{"formula": "bare MgO(100)", "case": "ordered monolayer of the thiol C4H10S (R-SH → RS* + H*, R = butyl, H* on a surface anion)", "xc": "r2SCAN+rVV10 on rev-vdW-DF2 geometries", "remark": "not checked against measurements; a small difference, which magnifies errors; at one density or more, protons moved, so the layer isn't quite the equation's product", "differential reaction energy per molecule from 3.25 to 3.79 molecules/nm² (negative = favorable) [eV]": 0.1, "differential reaction energy per molecule from 3.79 to 4.55 molecules/nm² (negative = favorable) [eV]": -1.6}
{"formula": "clean Ni(111)", "case": "ordered monolayer of the thiol C6HF5S (R-SH → RS* + ½ H2, R = pentafluorophenyl)", "xc": "r2SCAN+rVV10 on rev-vdW-DF2 geometries", "remark": "not checked against measurements; a small difference, which magnifies errors", "differential reaction energy per molecule from 3.21 to 3.85 molecules/nm² (negative = favorable) [eV]": -1.9}
{"formula": "bare GaN(10-10)", "case": "ordered monolayer of the phosphonic acid C6H6F9O3P (R-PO(OH)2 → RPO3H* + H*, R = 1H,1H,2H,2H-perfluorohexyl, H* on a surface anion)", "xc": "rev-vdW-DF2", "remark": "not checked against measurements; a small difference, which magnifies errors; at one density or more, protons moved, so the layer isn't quite the equation's product", "differential reaction energy per molecule from 2.03 to 2.43 molecules/nm² (negative = favorable) [eV]": -4.9, "differential reaction energy per molecule from 2.43 to 3.04 molecules/nm² (negative = favorable) [eV]": -6.1}
{"formula": "uncoated AlN(10-10) substrate", "case": "ordered monolayer of the phosphonic acid C4H11O3P (R-PO(OH)2 → RPO3H* + H*, R = butyl, H* on a surface anion)", "xc": "rev-vdW-DF2", "remark": "not checked against measurements; a small difference, which magnifies errors; at one density or more, protons moved, so the layer isn't quite the equation's product; at one density or more, the molecules pull a cation off the surface, and may etch it", "differential reaction energy per molecule from 3.24 to 4.32 molecules/nm² (negative = favorable) [eV]": -3.1}
{"formula": "bare Co(0001)", "case": "ordered monolayer of the carboxylic acid C8H8O2 (R-COOH → RCOO* + ½ H2, R = benzyl)", "xc": "r2SCAN+rVV10 on rev-vdW-DF2 geometries", "remark": "not checked against measurements; a small difference, which magnifies errors", "differential reaction energy per molecule from 3.17 to 3.81 molecules/nm² (negative = favorable) [eV]": -1.8, "differential reaction energy per molecule from 3.81 to 4.76 molecules/nm² (negative = favorable) [eV]": -1.2}
{"formula": "uncoated NiAl(110) substrate", "case": "ordered monolayer of the carboxylic acid C5H10O2 (R-COOH → RCOO* + ½ H2, R = butyl)", "xc": "BEEF-vdW on rev-vdW-DF2 geometries", "remark": "not checked against measurements; a small difference, which magnifies errors", "differential reaction energy per molecule from 3.46 to 4.33 molecules/nm² (negative = favorable) [eV]": -2.1}
{"formula": "uncoated RuAl(110) substrate", "case": "ordered monolayer of the alcohol C8H18O (R-OH → RO* + ½ H2, R = octyl)", "xc": "r2SCAN+rVV10 on rev-vdW-DF2 geometries", "remark": "not checked against measurements; r2SCAN+rVV10's magnetism here may be an artefact; a small difference, which magnifies errors", "differential reaction energy per molecule from 3.19 to 3.99 molecules/nm² (negative = favorable) [eV]": -1.9, "differential reaction energy per molecule from 3.99 to 5.32 molecules/nm² (negative = favorable) [eV]": -1.6}
{"formula": "bare tetragonal SrTiO3(001), SrO-ended", "case": "ordered monolayer of the thiol C4H10S (R-SH → RS* + H*, R = butyl, H* on a surface anion)", "xc": "optB88-vdW on rev-vdW-DF2 geometries", "remark": "not checked against measurements; a small difference, which magnifies errors; at one density or more, protons moved, so the layer isn't quite the equation's product", "differential reaction energy per molecule from 3.30 to 4.95 molecules/nm² (negative = favorable) [eV]": -1.3}
{"formula": "bare rutile SnO2(110)", "case": "ordered monolayer of C6H6O (R-OH → RO* + H*, R = phenyl, H* on a surface anion)", "xc": "optB88-vdW on rev-vdW-DF2 geometries", "remark": "not checked against measurements; sensitive to the slab's thickness; a small difference, which magnifies errors", "differential reaction energy per molecule from 2.33 to 3.11 molecules/nm² (negative = favorable) [eV]": -1.5, "differential reaction energy per molecule from 3.11 to 4.66 molecules/nm² (negative = favorable) [eV]": -1.4}
{"formula": "unpassivated (10-10) face of wurtzite ZnO", "case": "ordered monolayer of the thiol C6H6S (R-SH → RS* + H*, R = phenyl, H* on a surface anion)", "xc": "rev-vdW-DF2", "remark": "not checked against measurements; a small difference, which magnifies errors", "differential reaction energy per molecule from 2.39 to 2.98 molecules/nm² (negative = favorable) [eV]": -2.1, "differential reaction energy per molecule from 2.98 to 3.98 molecules/nm² (negative = favorable) [eV]": -1.7}
{"formula": "bare anatase TiO2(101) slab", "case": "ordered monolayer of the phosphonic acid C11H23O3P (R-PO(OH)2 → RPO3H* + H*, R = undec-10-enyl, H* on a surface anion)", "xc": "r2SCAN+rVV10 on rev-vdW-DF2 geometries", "remark": "not checked against measurements; a small difference, which magnifies errors", "differential reaction energy per molecule from 2.58 to 3.45 molecules/nm² (negative = favorable) [eV]": -2.6}
{"formula": "bare Rh(111)", "case": "ordered monolayer of the phosphonic acid C11H25O4P (R-PO(OH)2 → RPO3H* + ½ H2, R = 11-hydroxyundecyl)", "xc": "optB88-vdW on rev-vdW-DF2 geometries", "remark": "not checked against measurements; a small difference, which magnifies errors", "differential reaction energy per molecule from 3.22 to 4.02 molecules/nm² (negative = favorable) [eV]": -3.2, "differential reaction energy per molecule from 4.02 to 4.60 molecules/nm² (negative = favorable) [eV]": -2.9}
{"formula": "clean Ir(111)", "case": "ordered monolayer of the carboxylic acid C12H24O2 (R-COOH → RCOO* + ½ H2, R = undecyl)", "xc": "rev-vdW-DF2", "remark": "not checked against measurements; a thicker slab probably binds a little more strongly; a small difference, which magnifies errors", "differential reaction energy per molecule from 3.93 to 4.49 molecules/nm² (negative = favorable) [eV]": -2.1, "differential reaction energy per molecule from 4.49 to 5.24 molecules/nm² (negative = favorable) [eV]": -1.0}
{"formula": "clean Pt(111)", "case": "ordered monolayer of the carboxylic acid C12H24O3 (R-COOH → RCOO* + ½ H2, R = 11-hydroxyundecyl)", "xc": "optB88-vdW on rev-vdW-DF2 geometries", "remark": "not checked against measurements; a small difference, which magnifies errors", "differential reaction energy per molecule from 3.75 to 4.28 molecules/nm² (negative = favorable) [eV]": -2.0, "differential reaction energy per molecule from 4.28 to 5.00 molecules/nm² (negative = favorable) [eV]": -1.6}
{"formula": "clean Al(111)", "case": "ordered monolayer of the carboxylic acid C12H24O2 (R-COOH → RCOO* + ½ H2, R = undecyl)", "xc": "BEEF-vdW on rev-vdW-DF2 geometries", "remark": "not checked against measurements; a thicker slab binds a little more weakly; a small difference, which magnifies errors", "differential reaction energy per molecule from 3.63 to 4.15 molecules/nm² (negative = favorable) [eV]": -1.9, "differential reaction energy per molecule from 4.15 to 4.84 molecules/nm² (negative = favorable) [eV]": -1.9}
{"formula": "bare monoclinic HfO2(001)", "case": "ordered monolayer of the carboxylic acid C7HF5O2 (R-COOH → RCOO* + H*, R = pentafluorophenyl, H* on a surface anion)", "xc": "rev-vdW-DF2", "remark": "not checked against measurements; the surface may rebuild to a lower form; a small difference, which magnifies errors; at one density or more, includes a rearrangement of the surface", "differential reaction energy per molecule from 2.53 to 3.79 molecules/nm² (negative = favorable) [eV]": -2.3}